With optB88-vdW//r2SCAN+rVV10, we obtain for the reaction HfCl4 → HfCl3* + Cl* (opening one of the surface's Si-O bonds) on α-cristobalite SiO2(101) with 4.9 Cl per nm² (1.63 nm² cell) (remark: r2SCAN+rVV10 missed its lab check on barriers) an activation barrier relative to the adsorbed state of 2.44 eV and a saddle-point energy relative to the isolated reactants of 1.96 eV.
With ωB97M-V//r2SCAN+rVV10, we obtain for the reaction Si-H* + BuPO3H2 → Si-O2P(OH)Bu* + H2 (BuPO3H2 = butylphosphonic acid) on Si(100)-(2×1):H with one H per dimer atom (supercell area of 1.18 nm²) (remark: r2SCAN+rVV10 missed its lab check on barriers) an activation barrier relative to the adsorbed state of 1.15 eV and a saddle-point energy relative to the isolated reactants of 0.35 eV.
With RPBE//r2SCAN+rVV10, we obtain for the reaction CH3O3S* + H2 → MeSO3H + H* at a full inhibitor layer of methanesulfonic acid (bound by MeSO3H → CH3SO3* + ½ H2; 6.1 per nm²) on bare W(110) (1.48 nm² cell) (remark: r2SCAN+rVV10 missed its lab check on layers' densities and losses; a higher saddle may lie on the way) an activation barrier relative to the adsorbed state of 0.96 eV and a saddle-point energy relative to the isolated reactants of 0.97 eV.
With HSE06-D3(BJ)//r2SCAN+rVV10, we obtain for the etch step (*Ge)(*GeH)(*Si)SiH + HF(g) → (*Ge)(*Si)SiHF + *GeH2 (HF breaking the Si-Ge dimer bond) on Si0.5Ge0.5(100)-(2×1), with one H on each dimer atom (at a site where one Si atom starts bonded to H at 1.49, Si at 2.36, Ge at 2.40, Ge at 2.45 Å, 1.22 nm² cell) (remark: r2SCAN+rVV10 missed its lab check on barriers; one random arrangement of the alloy) an E_a from the adsorbed state of 1.55 eV, a ΔE_TS (relative to the separated reactants) of 1.35 eV, a reverse activation barrier, E_a,rev of 2.38 eV and an overall activation barrier (maximum energy increase from any state to a subsequent one) of 1.55 eV.
Calculations on the reaction aniline → NHPh* + H* (by N-H scission) on Al2O3 (amorphous, bare surface) (supercell area of 1.11 nm²) with ωB97M-V//r2SCAN+rVV10 (remark: r2SCAN+rVV10 missed its lab check on barriers; one patch of a glass that a learned potential made) yield an activation barrier relative to the adsorbed state of 1.12 eV and a saddle-point energy relative to the isolated reactants of -0.76 eV.
Calculations on the etch step CH3F(g) → CH3 (on 1 Ge) + F (on 1 Ge) (CH3F breaking its C-F bond) on bare Ge(100)-p(2×2) buckled-dimer surface (cell area 1.28 nm²) with r2SCAN+rVV10 (remark: not checked against measurements) yield an E_a from the adsorbed state of 0.49 eV, a ΔE_TS (relative to the separated reactants) of 0.06 eV, a reverse activation barrier, E_a,rev of 2.38 eV and an overall activation barrier (maximum energy increase from any state to a subsequent one) of 0.49 eV.
With RPBE//r2SCAN+rVV10, we obtain for the etch step (*N)2(*NH)SiF + H2O(g) → (*N)2SiF(OH)···*NH2 (H2O adding across the Si-N back bond (to *NH); biaxially strained by -2%) on β-Si3N4(0001) with NH2 and NH coverages of 6.0 and 6.0 nm⁻² (in-plane cell area of 1.44 nm²) (remark: r2SCAN+rVV10 missed its lab check on barriers) an E_a (from the adsorbed state) of 2.24 eV, a ΔE_TS vs. isolated reactants of 2.09 eV and a reverse activation barrier of 0.77 eV.
With r2SCAN+rVV10, we obtain for the etch step *RuO2Cl + *Cl → RuO2Cl2(g) (the Ru is an adatom, and takes Cl from the terrace) on (0001) surface of ruthenium carrying 1.0 Cl per nm² on the terrace (cell area 1.01 nm²) (remark: not checked against measurements; no saddle was found; the initial surface has a lower form) an E_act of 6.47 eV.